Computed values

When the reaction O-H* + HfCl4 → O-HfCl3* + HCl at a full inhibitor layer of acetylacetone (enol) (bound by Hacac + OH* → C5H7O2* + H2O; 2.0 per nm²) on amorphous TiO2 film surface with an areal OH density of 4.1/nm² (1.46 nm² cell, gas at 10 Pa) is calculated with transition-state theory on ωB97M-V//r2SCAN+rVV10 (remark: not checked against measurements; one patch of a glass that a learned potential made; with estimated vibrations), the Arrhenius activation energy of the surface reaction starting from the adsorbed state at 250 °C is 0.86 eV, the log10 of the first-order rate constant for reaction of the adsorbed species, in s⁻¹, at 250 °C is 4.8, the log10(k_−1/s⁻¹) for the reverse step at 250 °C is 8.5, the Arrhenius activation energy of the gaseous product's desorption step, 250 °C is 0.38 eV, the log10 k_des (k_des in s⁻¹) for the gaseous product at 250 °C is 12.1 and the log10 of the reactive sticking probability at 250 °C is 0.0. We ran r2SCAN+rVV10 on the reaction Si4H10(g) → Si2H5* + Si2H5* (dissociative adsorption) at two bonded surface atoms (bare Si and bare Si) on otherwise hydrogen-terminated Si(110) surface (1.25 nm² cell) and found that its newly formed Si–Si bond length in the product (shorter of two) is 2.36 Å and its product Si-Si bond distance (longer of the two bonds formed) is 2.36 Å. We ran rev-vdW-DF2 on CH2NH adsorbed on Co/Si-terminated CoSi2(110) and found that its ΔZPE of adsorption is 0.06 eV, its adsorbate net charge from Bader charge analysis is -1.28 e, its adsorption-induced work function change at a coverage of one adsorbate per 1.21 nm² is -0.40 eV and its highest harmonic vibrational frequency of the adsorbate is 3426 cm^-1. We ran r2SCAN meta-GGA on a Zn atom (bonded to 4 O; 3.96 Å from the defect) at interstitial H (charge -1; as H on metal; nearest metals Ga at 1.6 Å, Zn at 2.0 Å, Ga at 2.8 Å, In at 3.0 Å and Ga at 3.3 Å) in amorphous InGaZnO4 (a-InGaZnO4) (remark: not checked against measurements; a learned potential made the glass; usually not the lowest form at this charge; includes a lasting rearrangement of the glass; without the cell's charged background, about 0.2 eV higher per unit of positive charge; with the core hole its sign may differ) and found that its initial-state zinc 1s core-electron binding energy minus its mean value in the film without defects is 0.10 eV and its initial-state ΔBE(Zn 1s) vs. the same atom without the defect is 0.20 eV. When aluminum-doped ZrO2 in the polar Pca2_1 phase, Al on 6.25% of cation sites with compensating V_O on 1.56% of O sites ((111) film at -1% biaxial strain, one quasi-random Zr30Al2O63 cell, uniform polarization reversal with oxygen crossing the cation planes, through Pbcm) is calculated with r2SCAN meta-GGA (remark: the same calculation in r2SCAN+rVV10 missed its lab check; the polar phase is strongly distorted; real films switch at far lower fields), the Ec,int from the path's maximum slope, forward direction is 16.8 MV/cm and the Ec,int from the path's maximum slope, backward direction is 13.2 MV/cm. We ran rev-vdW-DF2 on bilayer α-In2Se3 with oppositely polarized layers (tetrahedral sides inward) in AcBbA BcCaB registry (at -1% biaxial strain, sites lettered from the bottom, anions in capitals) (remark: not checked against measurements; a layer's own planes slip at some shifts, so it may keep its form only by symmetry) and found that its electrostatic potential of the top vacuum region relative to the bottom one is -14.3 mV, its interlayer shear phonon frequency with the layers treated as rigid is 11.6 cm^-1, its rigid-layer breathing mode frequency is 21.0 cm^-1 and its mean on-site electrostatic potential of the top layer with respect to that of the bottom layer is -14.6 mV. We ran optB88-vdW//rev-vdW-DF2 on Ni(EtCp) adsorbed on Ni/Si-terminated NiSi(010) (axes b < a < c) (remark: the same calculation in rev-vdW-DF2 missed its lab check) and found that its energy of formation from Ni(s), CH4(g) and H2(g) is 5.11 eV. When HfBr4 on the bare TiN(100) surface (coverage 0.86 per nm², intact) is calculated with vdW-DF2, the minimum Hf-N distance between adsorbate Hf and surface N is 2.05 Å. We ran transition-state theory on HSE06-D3(BJ)//r2SCAN+rVV10 on 1,2-ethanedithiol adsorbed on amorphous SiO2 with 4.1 OH per nm² (1.45 nm² cell) (remark: not checked against measurements; one patch of a glass that a learned potential made; the slab has a lower form) and found that its Ea(molecular desorption, 250 °C) in the Arrhenius rate law is 0.91 eV, its log10 k_des (k_des in s⁻¹) for desorption of the intact molecule at 150 °C is 5.7, its log10 k_des (k_des in s⁻¹) for desorption of the intact molecule at 250 °C is 7.8, its log10 k_des (k_des in s⁻¹) for desorption of the intact molecule at 350 °C is 9.1 and its log10 k_des (k_des in s⁻¹) for desorption of the intact molecule at 450 °C is 10.1. When an H atom (neighbours Zn at 1.73 Å (which has 4 O), Zn at 2.00 Å (4 O); nearest O at 2.56 and 2.62 Å) with the most spin in its sphere at interstitial H (charge 0; as H on metal; nearest metals Zn at 1.7 Å, Zn at 2.0 Å, Ga at 3.0 Å, Ga at 3.1 Å and Ga at 3.1 Å) in amorphous gallium zinc oxide with an atomic Ga:Zn ratio of 1:1 is calculated with LAK on r2SCAN geometries (remark: a learned potential made the glass; this form is never the stable one in HSE06), the ¹H isotropic hyperfine coupling constant is 754 MHz, the ¹H A-tensor principal value (smallest by absolute value) is 753 MHz, the principal hyperfine parameter Aii of ¹H (second largest in magnitude) is 754 MHz and the ¹H hyperfine coupling tensor principal component (largest in magnitude) is 755 MHz. We ran r2SCAN meta-GGA on a regular O atom near the interface of amorphous HfO2 on amorphous InGaZn4O7 (0.2 Å into the amorphous HfO2 from interface 1, total charge +1, reaction: O-H → H on another O, sought towards the channel's middle) (remark: one path at one site in one model; not checked against measurements) and found that its ETS − EIS is 0.39 eV, its reverse barrier is 0.34 eV and its reaction energy, ΔE is 0.05 eV. We ran r2SCAN+rVV10 on SiMe4 adsorbed on bare Ir(111) (coverage 0.98 per nm², intact) and found that its minimum H-Ir distance between adsorbate H and surface Ir is 2.36 Å and its largest change in C–H bond distance upon adsorption is 0.014 Å. We ran transition-state theory on PBEsol on one ruthenium adatom on a 1×1 commensurate cobalt overlayer two atomic layers thick on Cu(100) (remark: not checked against measurements; the added element's arrangement is assumed) and found that its adatom hop rate per path along the easy diffusion direction at 25 °C is 0.00061 s⁻¹, its adatom hop rate per path along the easy diffusion direction at 100 °C is 0.88 s⁻¹, its adatom hop rate per path along the easy diffusion direction at 250 °C is 3500 s⁻¹ and its adatom hop rate per path along the easy diffusion direction at 400 °C is 340000 s⁻¹. When the reaction SiH2Cl* + H* → SiH2* + HCl(g) (elimination from an adsorbed fragment; the group's Cl leaves with the other site's H, and its Si atom bonds to that site) at neighbouring atoms of two dimers in one row (Ge-SiH2Cl and Ge-H) on otherwise H-passivated Si(001)-2×1 surface (2.36 nm² cell) is calculated with transition-state theory on ωB97M-V//r2SCAN+rVV10 with a CCSD(T) cluster correction (remark: not checked against measurements), the log10(k/s⁻¹) from the start of the reaction path at 400 °C is -9.3, the log10(k/s⁻¹) from the start of the reaction path at 600 °C is -4.1, the log10(k/s⁻¹) from the start of the reaction path at 800 °C is -0.9 and the log10(k/s⁻¹) from the start of the reaction path at 1000 °C is 1.4. When an O atom (in C4CrO4; bonded to C, and to Ru of the surface; O-C 1.21 Å, O-surface Ru 2.24 Å) of reacted Cr(CO)6 (split into C4CrO4 (on Ru) and 2 × CO (on Ru)) on bare (0001)-oriented ruthenium surface (coverage 0.99 per nm²) is calculated with r2SCAN on r2SCAN+rVV10 geometries (remark: other products may be lower), the O Bader charge (ground state) is -1.16 e, the q_Bader(O) with the core hole (hole charge included) is -0.77 e and the Bader electron gain ΔN of the adsorbate in response to core ionization (overestimates the transferred charge) is 0.87. We ran harmonic transition-state theory on rev-vdW-DF2 on the reaction MoCp(CO)2(NO)* → Mo(cyclo[CCHCHCHCH])(CO)2(NO)* + H* on Mo(110) (remark: this method missed its lab check on barriers; a ligand is bound by another atom than usual; it probably has a faster way to split) and found that its log10 of the backward rate constant in site⁻¹ s⁻¹ at 300 °C and unit coverages is -7.5. When the reaction Pd(PMe3)* + 2 Cl* → Pd vacancy + PdCl2(PMe3)(g) at a top Pd atom (originally bonded to 4 Cl) on α-PdCl2(110) (1.55 nm² cell) is calculated with rev-vdW-DF2//r2SCAN+rVV10 (remark: not checked against measurements), the etch product desorption energy is 2.94 eV. We ran PBEsol + dilute-defect thermodynamics with r2SCAN vibrations on Y on Al's site in Al2Y (Fd-3m) (remark: not checked against measurements) and found that its log₁₀ of the thermal-equilibrium defect concentration per lattice site at 400 °C at exact stoichiometry is -11.2, its log10 of the equilibrium defect site fraction (per lattice site) at 400 °C, 0.2 at.% Al excess is -19.6 and its log10 of the equilibrium defect site fraction (per lattice site) at 400 °C, 0.2 at.% Y excess is -2.7. We ran B2GP-PLYP-D3(BJ)//ωB97X-D3(BJ) on the reaction CF2CFCF2(g) + e⁻ → CF2CFCF⁺(g) + F⁻(g) + e⁻ (parent molecule: pentafluoroallyl radical) (remark: not checked against measurements) and found that its thermochemical threshold at 0 K is 9.91 eV. We ran ωB97M-V//ωB97X-D3(BJ) on the gas-phase dissociation Ta(NEt)F3 → TaF3 + NEt (remark: not checked against measurements) and found that its ΔE_diss(0 K) is 5.63 eV. We ran ωB97M(2)//PBE0-D3(BJ) on the gas-phase reaction SiCl(NH2)3 → Si(NH2)3 + Cl and found that its enthalpy of bond dissociation at 298 K is 502.1 kJ mol⁻¹. We ran r2SCAN+rVV10//rev-vdW-DF2 on the reaction Al(CH2CHCH2)* → Al* + CH2CHCH2* on Al/Ir-terminated IrAl(110) (remark: this method puts whole depositions too far uphill) and found that its ΔE_rxn (species adsorbed separately) is -0.14 eV. We ran TASK on r2SCAN geometries on β-Ga2O3 (C2/m) with Ce on 8.33% of the Ga sites (3.2×10²¹ cm⁻³) (periodic array of neutral dopants, site beside 6 O, at the undoped r2SCAN lattice, no spin-orbit coupling) (remark: not checked against measurements; one dopant per cell can't show mixed charge states; dopant states pin the Fermi level, so the carrier count is an estimate) and found that its number of free electrons per dopant atom is 0.08. When the oxygen-hydrogen pair (O(i)–H(i)) in o-HfO2 (Pca2_1, #29) (charge 0, spin 1/2, about C1 symmetry, nucleus: H with 1 O at 0.99 Å and 1 Hf at 2.26 Å, part of the defect, 3.2 Å from the atom with the most spin) is calculated with PBEsol on HSE06 geometries (remark: this charge is never the stable one; the electron may be partly the host's own), the isotropic ¹H HFCC a_iso is 5.41 MHz, the ¹H dipolar hyperfine coupling T (A∥ = a_iso + 2T) is 2.43 MHz and the local spin population from Voronoi analysis is 0.004 electrons. We ran HSE06 on r2SCAN+rVV10 geometries on polar orthorhombic (Pca21) Hf0.5Zr0.5O2 with Nb on 12.5% of the cation sites and N on 6.25% of the anion sites (stress-free, one quasi-random Hf14Zr14Nb4O60N4 cell) (remark: not checked against measurements) and found that its computed band gap (counting any defect levels) is 3.9 eV. We ran HSE06-D3//r2SCAN+rVV10 on PH3 on 4H-SiC(0001) terminated by one H atom per surface Si atom (coverage 1.02 per nm², intact) (remark: not checked against measurements) and found that its adsorbate binding energy Eb (more negative = stronger binding) is -0.20 eV. When ruthenocene on a clean titanium (0001) surface (coverage 0.84 per nm², intact) is calculated with rev-vdW-DF2 (remark: the same calculation in r2SCAN+rVV10 missed its lab check; the program warned about an electronic state; partly dissociated, with a bond stretched by over 18%; at best metastable, as a reacted form is lower in r2SCAN+rVV10), the adsorbate binding energy Eb (more negative = stronger binding) is -4.38 eV. We ran DD-PBE0 + transition-state theory with r2SCAN prefactors on oxygen vacancy in amorphous In–Zn–O (In:Zn = 1:1) (mean over samples) (remark: a learned potential made the glass; not checked against measurements) and found that its log D (base 10, D in cm²/s) at 100 °C with EF pinned at the CBM and trapping in the 0 charge state is -19.0, its log D (base 10, D in cm²/s) at 200 °C with EF pinned at the CBM and trapping in the 0 charge state is -15.4, its log D (base 10, D in cm²/s) at 300 °C with EF pinned at the CBM and trapping in the 0 charge state is -13.1 and its log D (base 10, D in cm²/s) at 400 °C with EF pinned at the CBM and trapping in the 0 charge state is -11.4. We ran DFT (PBEsol) on a coherent epitaxial Al film on Ag(111) (remark: the same calculation in r2SCAN+rVV10 missed its lab check on wetting) and found that its differential formation energy per atom of monolayer 1, unstrained bulk metal reference (wetting if negative) is -0.13 eV, its formation energy per atom of monolayer 2 relative to the unstrained bulk metal is -0.05 eV, its formation energy per atom of monolayer 3 relative to the unstrained bulk metal is 0.04 eV, its change in surface free energy from the first ML at 0 K, with the metal chemical potential set to the bulk metal is -0.29 J/m2, its binding energy per atom of the first monolayer relative to free atoms (positive = bound) is 3.94 eV and its energy per atom to bury the first monolayer beneath the top substrate layer is -0.07 eV. We ran LAK on r2SCAN geometries on an In atom (bonded to 5 O at 2.02 to 2.22 Å) in amorphous indium gallium oxide with an atomic In:Ga ratio of 3:1 (defect-free, quenched sample 2) (remark: such values missed their lab check, which had only other elements; a learned potential made the glass; the sign means little, as η is near 1) and found that its ¹¹⁵In quadrupole coupling C_Q (eQV_zz/h) is -279 MHz. We ran r2SCAN meta-GGA on titanium atom replacing aluminum at the Σ3 [1-10](112) symmetric tilt grain boundary in RhAl of CsCl type (substituting on the most compressed Al site, one solute atom per 0.87 nm²) (remark: not checked against measurements) and found that its segregation energy relative to a substitutional site in bulk RhAl (negative = favorable segregation) is -0.23 eV. When the splitting of adsorbed SiBrCl into adsorbed SiCl and one bromine adatom on the silicon-terminated (210) face of TiSi (axis lengths b < c < a) is calculated with r2SCAN+rVV10//rev-vdW-DF2 (remark: the same calculation in rev-vdW-DF2 missed its lab check), the barrier height from the adsorbed reactant to the transition state is 0.19 eV.